First-principles data

formula	functional	remark	E$_{segr}$ vs the solute in its ground-state site in bulk Cu (<0 = bound) [eV]
Al diffusion along the Σ11 (332)[1$\bar{1}$0] symmetric tilt grain boundary in fcc Cu	DFT (PBEsol)	the same calculation in r2SCAN missed its lab check	-0.16